Computed values

DFT (r2SCAN) gives La2ScGa intermetallic (#11) an Im ε_inter at ħω = 3 eV of 13 and an Im ε_inter at ħω = 5 eV of 5.4.

DFT (r2SCAN) gives ScHfSe3 (scandium hafnium selenide) (#12) a lightness (L*) of 56, an a* of -4, a CIELAB b* (+ yellow, − blue) of -11 and a CIELAB chroma C* of 12.

r²SCAN+U gives CaMoF5 (C2/c) an effective hole mass along the crystallographic c axis of 1.7 m_e, a mh* normal to the bc plane of 27 m_e and a hole mass along the b-axis of 38 m_e.

DFT (r2SCAN) predicts that Cu13Ge2 (P-1) has a density of states at the Fermi level of 0.26 per eV per atom.

r²SCAN+rVV10 predicts that K2PoCl8 (C2/m) has an electron eff. mass (16° off the (100) normal) of 2.8 m_e.

DFT (r2SCAN) predicts that CaRhPtGe2 (I-4m2) has a V/N of 18.1 Å3/atom.

DFT (r2SCAN) gives Gd3Ni13B2 (P6/mmm) a density of states at the Fermi level of 0.54 per eV per atom.

r²SCAN+rVV10 predicts that CsUS3 (cesium uranium sulfide) (#221) has a VB1–VB2 splitting in the spin channel of the VBM of 0.00 eV.

DFT (r2SCAN) gives LiCaAs (lithium calcium arsenide) (#62) a conduction-band effective mass of 0.63 m_e.

DFT (r2SCAN) gives La2FeIr4P3 (lanthanum iron iridium phosphide) (#115) a ⟨V_Bader⟩(La) of 18.9 Å^3, a ⟨V_Bader⟩(Fe) of 11.0 Å^3, a ⟨V_Bader⟩(Ir) of 19.4 Å^3 and a ⟨V_Bader⟩(P) of 14.7 Å^3.

DFT (r2SCAN) predicts that AcSnRuO6 (actinium tin ruthenium oxide) (#163) has an average spin moment per Ru atom including induced moments of 3 μB.

DFT (r2SCAN) gives Zr2NbRu intermetallic (#123) an electric field gradient Vzz at Zr of 0.29 ×10²¹ V/m², a ηQ(Zr) of 0.00, a modulus of the zirconium nuclear quadrupole coupling e²Qq/h of 1.22 MHz, a highest nuclear quadrupole resonance frequency of zirconium of 0.365 MHz, an electric field gradient Vzz at Nb of 3.09 ×10²¹ V/m² and a ηQ(Nb) of 0.00.

DFT (r2SCAN) gives Ag3F12Sb (#2) a shear elastic modulus of 10.7 GPa, a Young's modulus of 27.5 GPa, a negative ratio of transverse to axial strain of 0.29, a density of 4.74 g/cc, a bulk modulus (K) of 19.4 GPa and a universal anisotropy index A^U of 5.0.

DFT (r2SCAN) predicts that Mo2Ga3Al4 intermetallic (#12) has an Im ε_inter at ħω = 0.5 eV of 18, an Im ε_inter at ħω = 0.75 eV of 17, an Im ε_inter at ħω = 1 eV of 18, an Im ε_inter at ħω = 1.25 eV of 19, an Im ε_inter at ħω = 1.5 eV of 23 and an Im ε_inter at ħω = 2 eV of 18.

hybrid DFT (HSE06) predicts that CsRbNbI6 (C2) has a magnitude of the largest Nb magnetic moment within atomic spheres of 0.79 μB.

DFT (r2SCAN) predicts that silver indium tungsten oxide (AgInW2O8) (#15) has a density of states effective mass for electrons of 2.9 m_e, a conduction band effective density of states Nc at 300 K of 1.2e+20 cm^-3, a gap to the next-higher conduction band of 0.23 eV, a hole eff. mass of 3.9 m_e, a hole DOS mass mdh of 5.7 m_e and an effective density of states in the valence band at 300 K of 3.4e+20 cm^-3.

DFT (r2SCAN) predicts that Rb3Rh2IrSe6 (rubidium rhodium iridium selenide) (#12) has an Ir–Se nearest-neighbor distance of 2.54 angstrom, a Rh–Se nearest-neighbor distance of 2.54 angstrom and a Rb–Se nearest-neighbor distance of 3.35 angstrom.

r²SCAN+rVV10 predicts that CuC2O2N2H10Cl2 (P-1) has an effective electron mass at 14° to the a direction of 11 m_e and an effective mass of electrons at an angle of 13° to the crystallographic b axis of 39 m_e.

r²SCAN+rVV10 shifted to the HSE06 gap gives K2S4Se5 (#1) a long-wavelength limit of the optical refractive index n∞ of 2.52, an optical permittivity ε_opt of 6.35, an optical constant n at 589 nm of 2.96, a long-wavelength birefringence of 0.567, a birefringence at 589 nm of 0.633 and a direct absorption onset at α = 1 μm⁻¹ of 1.89 eV.

hybrid DFT (HSE06) gives C6H4CuN2O10 (#15) a magnitude of the largest Cu magnetic moment within atomic spheres of 0.80 μB.

DFT (r2SCAN) predicts that WFeB2 (tungsten iron boride) (#62) has a maximum integrated spin magnetization within an atomic sphere of 1.85 μB, an average spin splitting within 1 eV below the valence band maximum of 0.070 eV, an average spin splitting in the lowest 1 eV of unoccupied states of 0.073 eV, a maximum spin polarisation of the current of 15 % and an energy of the lowest competing magnetic order relative to the lowest altermagnetic order of 0.0 meV per magnetic atom.

DFT (r2SCAN) predicts that SrScRh2 intermetallic (#123) has a product of resistivity and electron mean free path along the least favourable axis of 15.4 ×10⁻¹⁶ Ω m².

DFT (r2SCAN) predicts that BaAlSn intermetallic (#62) has a product of resistivity and electron mean free path along the least favourable axis of 78.3 ×10⁻¹⁶ Ω m².

hybrid DFT (HSE06) gives Pu2Br2Cl3 (C2/m) a theoretical band gap of 0.70 eV.